Computed values

| compound | symmetry | system | functional | remark | calculated smallest direct gap [eV] | experiment |
|---|---|---|---|---|---|---|
| Ba2CaTe3 | P-3m1 | - | DFT-r2SCAN | - | 2.466 | - |
| BaSrCa2Bi2O | I4mm | - | DFT-HSE06 | - | 1.167 | - |
| LaTiNO2 | I212121 | - | HISS | - | 2.766 | - |
| ScInN2 | R-3m | +2.4% biaxial strain in the (0001) plane, other dimensions held | DFT-HSE06 | - | 3.111 | - |
| CuGe2P3 | Imm2 | on the lattice of CuSi2P3 | DFT-HSE06 | doubtful | 0.558 | unstrained CuGe2P3 (E1, F-43m): optical gap = 0.9 eV (powder, 300 K, diffuse reflection) |
| Sc2AlN3 | Pmmm | - | DFT-HSE06 | - | 1.453 | - |
| KVCl6 | R-3 | on the lattice of RbVCl6 | DD-PBE0 | - | 2.508 | - |
| InAl2PAs2 | Imm2 | at 4 GPa | TPSSh | - | 2.376 | - |